Within rev-vdW-DF2//r²SCAN+rVV10, the etch step (*NH)(*O)2SiF + HF(g) + HF(g) → (*NH)(*O)SiF2 + *OH + HF(g) (HF breaking the Si-O back bond, with a second HF as the proton's relay; NH in place of one of the site's O neighbours) on α-cristobalite SiO<sub>2</sub>(101) slab terminated by 4.9 single Si–OH groups per nm² of surface (supercell cross-section 1.63 nm²) (remark: not checked against measurements; a better way to the gas may need less) is found to have a desorption energy of the gas-phase product of 0.46 eV.